First-principles data

PET-OMat-S (machine-learned potential) gives Bi substituting for Ge (6-fold site) in ZrGe3Si2N8 (space group Imm2) (1 in 6) an energy of substitution of 3.9 eV.
MACE-MPA-0 (machine-learned potential) gives a Ta_Ti center in C49 titanium disilicide (space group Cmcm) (1 in 10) an energy of substitution of 0.5 eV.
PW91 gives a Ga_Si center in Si2GeO6 (space group C2) (1 in 8) (remark: doubtful: it includes the strain energy of another functional's geometry) an energy of substitution of 5.6 eV.
PBEsol predicts that a Ti_Mo center in ordered W0.5Mo0.5N (space group Pmc2_1) (1 in 8) has an energy of substitution of -2.5 eV.
r²SCAN gives an Au_Ag center in In2AgNa3 (space group Fd-3m) (1 in 4) an energy of substitution of -0.7 eV.
PET-OMat-S (machine-learned potential) gives Ge substituting for P in Ga3PAs2 (space group Cm) (1 in 6) an energy of substitution of 1.1 eV.
optB88-vdW predicts that a Ga_Sn center in SnTiS2Se2 (space group P3m1) (1 in 4) (remark: doubtful: it includes the strain energy of another functional's geometry) has an energy of substitution of -0.1 eV.
r²SCAN gives C substituting for B in hexagonal ReB2 (space group P63/mmc) (1 in 16) an energy of substitution of 1.5 eV.
revTPSS gives a Cl_Te center (3-fold site) in SnGe2SeTe2 (space group P3m1) (1 in 8) (remark: doubtful: it includes the strain energy of another functional's geometry) an energy of substitution of 0.3 eV.
r²SCAN predicts that a Se_P center in Ru2LaP2 (space group I4/mmm) (1 in 10) has an energy of substitution of 1.1 eV.
PBEsol gives P substituting for C (site 3 of 4) in Zr2Ta5C7 (space group C2/m) (1 in 21) (remark: doubtful: it includes the strain energy of another functional's geometry) an energy of substitution of 1.5 eV.
SevenNet-0 (machine-learned potential) gives a Mg_Bi center in a sheet of BiSbSeTe2 (1 in 4) an energy of substitution of -1.1 eV.
SevenNet-0 (machine-learned potential) predicts that a F_O center in rutile germania (space group P4_2/mnm) (1 in 16) has an energy of substitution of 0.1 eV.
r²SCAN gives Ge substituting for Al in Nb2AlC MAX phase (space group P63/mmc) (1 in 8) an energy of substitution of 0.2 eV.
PET-OMat-S (machine-learned potential) gives an In_Si center (site 2 of 4) in Si6CGe5 (space group Pmm2) (1 in 12) an energy of substitution of -0.3 eV.
PBE predicts that a Si_N center (site 1 of 4) in ordered Ga0.5Al2.5N2As (space group P3m1) (1 in 16) (remark: doubtful) has an energy of substitution of 3.8 eV.